{"compound": "Sn₂ZnO₃", "system": "point defect Sn_{Zn} (q = 0) in a sheet, 36-site supercell", "method": "DFT-PBE", "z_max − z_min of the atomic positions [Å]": 2.921, "mean radial displacement of the defect's first coordination shell (positive outward) [Å]": -0.081, "maximum change in position of a host atom [Å]": 0.444}
{"compound": "Ga₃NPAs", "space_group": "No. 156", "system": "point defect Se_{P}, sublattice concentration 1/4", "method": "DFT-PBE", "lattice parameter a [Å]": 3.782, "unit-cell edge length c [Å]": 9.282, "mean distance between the dopant and its 4 nearest neighbours [Å]": 2.522, "volumetric strain based on volume per atom [%]": 2.685}
{"compound": "α-Fe(110) surface", "system": "10.0 Å thick layer", "experiment": "Fe (Im-3m): mean surface energy 1.95 J/m² (in ultra high vacuum or helium)", "method": "EAM (force field)", "E_surf [J/m2]": 1.43}
{"compound": "Sn₂GeSiO₈", "space_group": "No. 12", "system": "point defect Bi_{Sn}, sublattice concentration 1/6", "method": "DFT (LDA)", "remark": "doubtful: the moment doesn't fit the electron count, so bands are partly filled on this k-mesh", "total magnetic moment per cell [μ_B]": 0.626, "largest local spin magnetic moment μ_spin [μ_B]": 0.135}
{"compound": "CrTe(001) surface", "space_group": "No. 225", "system": "17.2 Å thick layer", "method": "DFT-PBE", "density of states within about 0.2 eV of the Fermi energy [states/eV per atom]": 0.451, "spin polarization near the Fermi level [%]": 97.16, "largest local spin magnetic moment μ_spin [μ_B]": 3.801}
{"compound": "ZrTaS2Se2", "space_group": "Pm", "system": "sheet, 2 layers", "method": "r2SCAN+rVV10", "remark": "doubtful", "electron work function [eV]": 5.22}
{"compound": "Sn4S7O", "space_group": "P1", "method": "DFT-PBE", "energy relative to the composition-weighted average of SnO₂ and SnS₂ in their Pbcn forms [meV/atom]": 61.10}
{"compound": "Pt₆TaGeSi", "space_group": "No. 174", "method": "DFT-r2SCAN", "density of states within about 0.4 eV of the Fermi energy [states/eV per atom]": 0.335}
{"compound": "NiPd₂Co", "space_group": "No. 187", "method": "DFT-PBEsol", "density of states within about 0.4 eV of the Fermi energy [states/eV per atom]": 1.361, "spin polarization near the Fermi level [%]": -70.51, "largest local spin magnetic moment μ_spin [μ_B]": 1.998}
{"compound": "LaYO₃(112̄0) surface", "space_group": "No. 156", "system": "7.6 Å thick layer", "method": "PBE0@PBE", "EA [eV]": 0.75}
{"compound": "CuGaS₂", "space_group": "No. 8", "system": "point defect Mg_{Cu}, -1% equibiaxial strain parallel to (101̄0), Mg doping level 11.1%", "method": "DFT-PBE", "density of states within about 0.4 eV of the Fermi energy [states/eV per atom]": 0.179}
{"compound": "Sn₂Ge₃", "space_group": "No. 8", "system": "point defect As_{Ge} (site 6 of 6), sublattice concentration 1/18", "method": "DFT-r2SCAN", "remark": "doubtful: it includes the strain energy of another functional's geometry", "substitution energy [eV]": 0.36}
{"compound": "Mo2S3Se", "space_group": "Imm2", "system": "Fe substituting for Mo (next to 2 S and 4 Se), 1 in 8", "method": "DFT-PBEsol", "total magnetic moment per cell [μ_B]": 0.000, "largest local spin magnetic moment μ_spin [μ_B]": 0.000}
{"compound": "Si₄GeC₃", "space_group": "No. 215", "system": "point defect Ga_{Si}, 6.25% Ga doping", "method": "DFT (LDA)", "density of states within about 0.4 eV of the Fermi energy [states/eV per atom]": 0.168}
{"compound": "rutile-type ZrO₂(001) surface", "space_group": "No. 136", "system": "4.8 Å thick layer", "experiment": "ZrO2 (phase not stated): electron affinity 2.5 eV", "method": "HSE06@PBE", "EA [eV]": 1.54}
{"compound": "TiSSe", "space_group": "No. 186", "system": "nanosheet, thickness of 3 layers", "method": "PBE+D3(BJ)", "remark": "doubtful", "valence band maximum below the vacuum level [eV]": 6.13}
{"compound": "W₃Mo₂Si₁₀", "space_group": "No. 12", "method": "DFT-PBEsol", "minimum interatomic distance [Å]": 2.583}
{"compound": "ScGa₃O₆", "space_group": "No. 146", "method": "PW91", "remark": "doubtful: it includes the strain energy of another functional's geometry", "enthalpy of formation [eV atom⁻¹]": -2.18}
{"compound": "Cd₃SSe₂(010) surface", "space_group": "No. 44", "system": "19.1 Å thick layer", "method": "WC", "remark": "doubtful: it includes the strain energy of another functional's geometry", "E_surf [J/m2]": 0.33}
{"compound": "AgAlCl4", "space_group": "P-1", "method": "PBE+D3(BJ)", "remark": "doubtful", "harmonic mean of the directional hole effective masses [m_0]": 3.040}
{"compound": "Zn2SeTe", "space_group": "P-4m2", "method": "DFT-PBEsol", "lattice parameter a [Å]": 4.147, "unit-cell edge length c [Å]": 5.842, "mass density [g/cm3]": 5.575, "mean NN distance [Å]": 2.507, "average distance between Se and its 4 nearest neighbours [Å]": 2.477}
{"compound": "In2GaAlN4", "space_group": "P3m1", "system": "neutral In-on-Ga antisite (site 2 of 2), 48-atom cell", "method": "PBE+D3", "calculated width of the largest electronic gap close to EF [eV]": 0.280, "calculated HOMO-LUMO energy gap ΔEHL [eV]": 0.280}
{"compound": "lonsdaleite Ge(0001) surface", "system": "d_slab = 6.7 Å, hydrogen termination", "method": "DFT-HSE06", "valence band maximum below the vacuum level [eV]": 4.92}
{"compound": "zinc-blende AlP", "space_group": "F-43m", "system": "(110) surface, 9.7 Å film", "method": "DFT-r2SCAN", "EA [eV]": 4.69}